Computed values

We ran r2SCAN on Eu2Rh3Au (R-3m) and found that its volume is 19 Å³/atom.
When Co6IrPd (Fm-3m) (double counting: fixed, kelvin: 1200) is calculated with PBEsol+DMFT at 1200 K with a fixed double counting, the proportion of states on the magnetic ions at the poorer edge of the DMFT band gap, defined as 0 if the gap is absent or set by a broad band is 0.0 %.
When huanzalaite (MgWO4) is calculated with HSE06, the magnetic moment is 0.0 Bohr magnetons per atom.
We ran r²SCAN+rVV10 on CaY2Te4 (R-3m) and found that its volume is 34 Å³/atom.
We ran r²SCAN+rVV10 on zircon ThGeO4 and found that its magnetic moment is 0.0 Bohr magnetons per atom.
We ran HSE06 on layered LiCrO2 (R-3m) and found that its Eg (HSE06) is 4.98 eV.
When MnSnO2(OH)2 (Pc) is calculated with r²SCAN+rVV10, the theoretical density is 4.76 g cm⁻³, the formation energy with respect to competing phases is 47 meV per atom and the atomisation energy per atom is 4.46 eV atom⁻¹.
We ran r²SCAN+rVV10 on Ba3Mn2O5(OH)2 (C2) and found that its theoretical density is 5.84 g cm⁻³ and its atomisation energy per atom is 5.12 eV atom⁻¹.
We ran r2SCAN on KCo2In9 (P6/mmm) and found that its theoretical density is 7.04 g cm⁻³, its formation energy with respect to competing phases is 1 meV per atom, its atomisation energy per atom is 2.77 eV atom⁻¹ and its DOS(EF) is 0.23 per eV per atom.
We ran r²SCAN+rVV10 on AgNiCl3 (R-3c) and found that its maximal altermagnetic spin-splitting energy is 0.11 eV and its energy gain of the most stable altermagnetic configuration over the lowest non-altermagnetic one is 39.7 meV per magnetic atom.
When Lu3Ta2O9(OH) (P21/c) is calculated with r²SCANh, the magnetic moment is 0.0 Bohr magnetons per atom.
We ran PBE on pyrite-type MgTe2 and found that its theoretical density is 5.17 g cm⁻³, its formation energy with respect to competing phases is 7 meV per atom and its atomisation energy per atom is 2.69 eV atom⁻¹.